Calculated properties

With DFT-HSE06, we obtain for HgCd2S2Te (Cm, No. 8) (1 GPa) a calculated smallest direct gap of 0.955 eV.
With DFT-r2SCAN, we obtain for AgKO2 (Pmmm, No. 47) (biaxially strained by -2% in the (001) plane) a hole mass (harmonic mean over directions) of 1.698 m_e, an energy relative to the unstrained cell of 5.949 meV/atom and a mean in-plane stress, positive in tension of -2.879 GPa.
Calculations on Pb2Sn6Se7S (Cm) (-1% biaxial strain in the (010) plane) with r²SCAN+rVV10 yield a volume of 26.6 Å³/atom.
Calculations on Au2Ti (I4/mmm, No. 139) ([100], [001] shear strain component = +2.4%) with TM yield a magnetic moment of 0.13 μB/atom.
With DFT-PBEsol, we obtain for Ni5PdFe2 (Pbam, No. 55) a lattice constant a of 5.043 Å, a lattice constant b of 10.07 Å, a lattice constant c of 3.533 Å, a density of 9.468 g/cm³, a mean distance to the nearest neighbour of 2.449 Å and a shortest distance from Fe to its first shell of neighbours of 2.426 Å.
Calculations on Co2ScC (P6_222, No. 180) (10 GPa) with PBEsol+DMFT yield a calculated band gap of 0.00 eV.
With DFT-PBEsol, we obtain for delafossite InAgO2 (R-3m) (+2.25% shear strain between [1-100] and [11-20]) (remark: doubtful: the gap is so narrow that the bands may be inverted) a hole mass (harmonic mean over directions) of 0.831 m_e.
With DFT-PBEsol, we obtain for CuAgGa2Se4 (Fmm2) a volume of 22.9 Å³/atom.